First-principles data

CCSD(T)//ωB97X-D3(BJ) run on gas-phase ion-pair formation e⁻ + SeCl(SMe) → SeCl⁻ + SMe⁺ (rearranged) + e⁻ (remark: not checked against measurements) finished: thermochemical threshold energy at 0 K = 7.86 eV
r2SCAN-D4//ωB97X-D3(BJ) run on gas-phase dissociative ionization e⁻ + Cu(OH)(iPr-amd) → Cu(iPr-amd) + OH⁺ + 2 e⁻, iPr-amd: N,N'-diisopropylacetamidinato (remark: not checked against measurements; the double hybrid and the other functionals disagree) finished: thermochemical threshold energy at 0 K = 16.58 eV
PBE0-D3(BJ)//ωB97X-D3(BJ) run on gas-phase dissociative ionization e⁻ + BMe2(CH2Ph) → BMe(CH2Ph)⁺ (rearranged) + CH3 + 2 e⁻ (remark: not checked against measurements) finished: thermochemical threshold energy at 0 K = 9.95 eV
ωB97M-V//ωB97X-D3(BJ) run on gas-phase dissociative ionization e⁻ + TeMe(OSiMe3) → TeMe⁺ + OSiMe3 + 2 e⁻ (remark: not checked against measurements) finished: thermochemical threshold energy at 0 K = 11.09 eV
CCSD(T)//ωB97X-D3(BJ) run on the gas-phase ion-pair formation e⁻ + MnBr(CO)3 → MnBr(CO)2⁻ + CO⁺ + e⁻ (remark: not checked against measurements; some of this molecule's thresholds have a large triples correction; a ground state's spin is unsure) finished: thermochemical threshold energy at 0 K = 13.46 eV
CCSD(T)//ωB97X-D3(BJ) run on the gas-phase ion-pair formation e⁻ + SiBr(OMe)3 → Si(OMe)3⁺ + Br⁻ + e⁻ (remark: not checked against measurements) finished: thermochemical threshold energy at 0 K = 7.19 eV
PBE0-D3(BJ)//ωB97X-D3(BJ) run on the gas-phase dissociative electron attachment e⁻ + SnF(hmds) → SnF + hmds⁻, hmds: bis(trimethylsilyl)amido (remark: not checked against measurements) finished: thermochemical threshold energy at 0 K = 1.04 eV
CCSD(T)//ωB97X-D3(BJ) run on gas-phase dissociative ionization e⁻ + SnMe2(CF3) → SnMe2 + CF3⁺ + 2 e⁻ (remark: not checked against measurements) finished: thermochemical threshold energy at 0 K = 10.75 eV
B2GP-PLYP-D3(BJ)//ωB97X-D3(BJ) run on gas-phase DEA pathway of MgCl(NiPr2) with MgCl⁻ as the ionic fragment and NiPr2 as the neutral fragment (remark: not checked against measurements) finished: thermochemical threshold energy at 0 K = 1.60 eV
PBE0-D3(BJ)//ωB97X-D3(BJ) run on gas-phase dissociative electron attachment e⁻ + Co(CO)(NO)(thf) → Co(CO)(thf)⁻ (as loosely held pieces) + NO, thf: tetrahydrofuran (remark: not checked against measurements; the double hybrid and the other functionals disagree) finished: thermochemical threshold energy at 0 K = 2.10 eV
B2GP-PLYP-D3(BJ)//ωB97X-D3(BJ) run on gas-phase dissociative ionization e⁻ + Ti(OMe)4(OMe2) → Ti(OMe)3(OMe2) + OCH3⁺ (rearranged) + 2 e⁻ (remark: not checked against measurements) finished: thermochemical threshold energy at 0 K = 11.26 eV
ωB97M-V//ωB97X-D3(BJ) run on gas-phase dissociative electron attachment e⁻ + CrO2H(NMe2) → CrO2H + NMe2⁻ (remark: not checked against measurements; unsure, as CCSD(T) disagrees; the double hybrid and the other functionals disagree) finished: thermochemical threshold energy at 0 K = 2.61 eV
PBE0-D3(BJ)//ωB97X-D3(BJ) run on gas-phase dissociative electron attachment e⁻ + CrO2(NEtMe)2 → CrO2(NEtMe) + NEtMe⁻ (remark: not checked against measurements; the double hybrid and the other functionals disagree) finished: thermochemical threshold energy at 0 K = 1.73 eV
PBE0-D3(BJ)//ωB97X-D3(BJ) run on gas-phase dissociative ionization e⁻ + SbH(NEtMe)2 → Sb(NEtMe)2⁺ + H + 2 e⁻ (remark: not checked against measurements) finished: thermochemical threshold energy at 0 K = 8.48 eV
r2SCAN-D4//ωB97X-D3(BJ) run on the gas-phase dissociative ionization e⁻ + As(OH)(OiPr)2 → As(OiPr)2 + OH⁺ + 2 e⁻ (remark: not checked against measurements) finished: thermochemical threshold energy at 0 K = 16.76 eV
PBE0-D3(BJ)//ωB97X-D3(BJ) run on gas-phase dissociative ionization e⁻ + LaH(iPr)2 → La(iPr)2 + H⁺ + 2 e⁻ (remark: not checked against measurements) finished: thermochemical threshold energy at 0 K = 16.51 eV
CCSD(T)//ωB97X-D3(BJ) run on gas-phase dissociative ionization e⁻ + AlMe2(Me-amd) → AlMe(Me-amd)⁺ + CH3 + 2 e⁻, Me-amd: N,N'-dimethylacetamidinato (remark: not checked against measurements) finished: thermochemical threshold energy at 0 K = 8.58 eV
B2GP-PLYP-D3(BJ)//ωB97X-D3(BJ) run on gas-phase ion-pair formation e⁻ + P(NH2)(OtBu)2 → P(NH2)(OtBu)⁺ + OtBu⁻ + e⁻ (remark: not checked against measurements) finished: thermochemical threshold energy at 0 K = 7.86 eV
B2GP-PLYP-D3(BJ)//ωB97X-D3(BJ) run on gas-phase dipolar dissociation e⁻ + Cr(C6H6)(CO)3 → Cr(CO)3⁻ + C6H6⁺ + e⁻ (remark: not checked against measurements; the double hybrid and the other functionals disagree; a ground state's spin is unsure) finished: thermochemical threshold energy at 0 K = 12.42 eV
PBE0-D3(BJ)//ωB97X-D3(BJ) run on gas-phase electron-impact process WOCl4·thf + e⁻ → WOCl4⁺ + thf + 2 e⁻, thf: tetrahydrofuran (remark: not checked against measurements) finished: thermochemical threshold energy at 0 K = 11.07 eV
B2GP-PLYP-D3(BJ)//ωB97X-D3(BJ) run on gas-phase reaction AlCl2(hmds) + e⁻ → AlCl2⁻ + hmds, hmds: bis(trimethylsilyl)amido (remark: not checked against measurements) finished: thermochemical threshold energy at 0 K = 2.69 eV
B2GP-PLYP-D3(BJ)//ωB97X-D3(BJ) run on the gas-phase dissociative ionization e⁻ + LaH(iPr)2 → LaH(iPr)⁺ + iPr + 2 e⁻ (remark: not checked against measurements) finished: thermochemical threshold energy at 0 K = 7.47 eV
PBE0-D3(BJ)//ωB97X-D3(BJ) run on the gas-phase ion-pair formation e⁻ + Pt(NH2)(acac) → Pt(acac)⁺ + NH2⁻ + e⁻, acac: acetylacetonato (remark: not checked against measurements) finished: thermochemical threshold energy at 0 K = 10.00 eV
B2GP-PLYP-D3(BJ)//ωB97X-D3(BJ) run on the gas-phase ion-pair formation e⁻ + Mn(SiH3)(CO)4 → Mn(SiH3)(CO)3⁻ + CO⁺ + e⁻ (remark: not checked against measurements; the double hybrid and the other functionals disagree; a ground state's spin is unsure) finished: thermochemical threshold energy at 0 K = 15.01 eV
r2SCAN-D4//ωB97X-D3(BJ) run on gas-phase ion-pair formation e⁻ + Mg(iPr)2 → Mg(iPr)⁻ + iPr⁺ + e⁻ (remark: not checked against measurements) finished: thermochemical threshold energy at 0 K = 8.35 eV
ωB97M-V//ωB97X-D3(BJ) run on gas-phase dissociative electron attachment e⁻ + BCl2(iPr-amd) → BCl(iPr-amd)⁻ + Cl, iPr-amd: N,N'-diisopropylacetamidinato (remark: not checked against measurements) finished: thermochemical threshold energy at 0 K = 3.93 eV
CCSD(T)//ωB97X-D3(BJ) run on gas-phase ion-pair formation e⁻ + SnMe3(OSiH3) → SnMe2(OSiH3)⁺ + CH3⁻ + e⁻ (remark: not checked against measurements) finished: thermochemical threshold energy at 0 K = 9.65 eV
B2GP-PLYP-D3(BJ)//ωB97X-D3(BJ) run on the gas-phase ion-pair formation e⁻ + Hf(NiPr2)(OMe)3 → Hf(OMe)3⁻ + NiPr2⁺ (rearranged) + e⁻ (remark: not checked against measurements) finished: thermochemical threshold energy at 0 K = 8.30 eV
CCSD(T)//ωB97X-D3(BJ) run on gas-phase dissociative electron attachment e⁻ + ZnMe2(SMe2) → ZnMe(SMe2) + CH3⁻ (remark: not checked against measurements) finished: thermochemical threshold energy at 0 K = 3.18 eV
ωB97M-V//ωB97X-D3(BJ) run on gas-phase dissociative electron attachment e⁻ + W(CO)4(NCMe) → W(CO)4⁻ + MeCN, NCMe: acetonitrile (remark: not checked against measurements) finished: thermochemical threshold energy at 0 K = -0.19 eV
CCSD(T)//ωB97X-D3(BJ) run on gas-phase dissociative electron attachment e⁻ + BMe3(NHMe2) → BMe2(NHMe2) + CH3⁻ (remark: not checked against measurements) finished: thermochemical threshold energy at 0 K = 4.04 eV
B2GP-PLYP-D3(BJ)//ωB97X-D3(BJ) run on gas-phase dissociative ionization e⁻ + Ti(SiMe3)(OMe)3 → Ti(OMe)3⁺ + SiMe3 + 2 e⁻ (remark: not checked against measurements) finished: thermochemical threshold energy at 0 K = 8.60 eV